Computed values

| Compound | Theory | Remark | ΔE_hop, easy direction [eV] | Exchange diffusion barrier with a surface atom [eV] |
|---|---|---|---|---|
| isolated Ru adatom on Cu(100) whose top layer contains Mg at a fraction of 1/4 | r²SCAN+rVV10 | not checked against measurements; the adatom is metastable, as it's lower once it enters or rearranges the surface; the added element's arrangement is assumed | 0.845 | 0.324 |